First-principles data

With revPBE+D3(BJ), we obtain for Ga5AlN6 [Cm, monoclinic] a conduction-band effective mass of 0.19 m0.